Simulation summary

crystal; space group; system; theory; remark; result; expt.
orthorhombic Ta₂O₅; Cmmm, No. 65; N on the O site (N_O) (site 2 of 3), 10% N; PBE; -; "net spin moment of the cell 0.999 μB; largest spin moment on one atom 0.457 μB"; -
rhombohedral AlLuO₃; R3̄c, No. 167; -; r2SCAN; doubtful: it includes the strain energy of another functional's geometry; formation energy -3.53 eV/atom; -
tetragonal In₄CuAg; I422, No. 97; neutral Cu vacancy (V_Cu), 24-atom cell, from the pure elements; PET-OMat-S (machine-learned potential); -; formation energy 0.19 eV; -
triclinic VAsO₅; P1̄, No. 2; -; MACE-MPA-0+D3(BJ) (machine-learned potential); doubtful: it relaxed to a cell whose proportions differ from the given one's by over 8%; bulk modulus 16 GPa; -
NaCl-type BiSc(001) surface; -; 11.9 Å film; BLYP; -; work function 3.66 eV; -
Al5PAs3Sb; R3m; (11-20) surface, 8.1 Å film; PBEsol; -; electron affinity 4.35 eV; -
tetragonal ordered Ga₀.₇₅Al₀.₂₅As; P4̄m2, No. 115; Sn on the Ga site (Sn_Ga) (site 2 of 2), under +1% of biaxial strain in the (001) plane, 16.7% Sn; PBEsol; -; "computed widest gap near the Fermi level 0.417 eV; computed gap between filled and empty levels 0.000 eV"; Ga0.75Al0.25As (alloy, F-43m): band gap = 1.81 eV (film, 300 K, direct, reflectivity)
orthorhombic TiCaO₃(001) surface; -; 5.3 Å film; PET-MAD-S 1.6 (machine-learned potential); -; surface energy 1.11 J/m2; -
rhombohedral Cu₃Ni(112̄0) surface; R3̄m, No. 166; 6.2 Å film; PBEsol; -; surface energy 2.12 J/m2; -
Au6Ag; C2/m; -; PBEsol; -; lowest optical phonon at the zone centre (negative if imaginary) 59.57 cm⁻¹; -
monoclinic Co₂Ir; C2/c, No. 15; -; PBE; -; net magnetic moment 1.15 μB/atom; -
cubic ordered LiBr₀.₇₅Cl₀.₂₅; Pm3̄m, No. 221; -; PBEsol; -; "highest zone-centre vibration of the computed cell 240.2 cm⁻¹; energy of mixing from LiBr and LiCl in the Fm-3m structure 10.91 meV/atom"; -
cubic Si₄Ge₃C; P4̄3m, No. 215; As on the Ge site (As_Ge), 1 in 12; PBE; doubtful; density of states within about 0.4 eV of the Fermi level 0.132 states/eV per atom; -
hexagonal WTaN₂; P6̄m2, No. 187; -; PBEsol; -; volume 10.3 Å³/atom; -
orthorhombic ordered Hf₀.₅Ti₀.₅GeSi(110) surface; F222, No. 22; 6.5 Å film; PBEsol; -; work function 4.65 eV; -
TiNbMo2; Imm2; (010) surface, 8.8 Å film; PBE; doubtful: it includes the strain energy of another functional's geometry; surface energy 2.38 J/m2; -